Simulation summary

With GGA-PBEsol, we obtain for LiNbO3-type ZnGeO3 (R3c, no. 161) a computed band gap of 1.7 eV. Calculations on monoclinic PNO (Cc, no. 9) with B1WC yield a computed min. direct gap of 7.110 eV.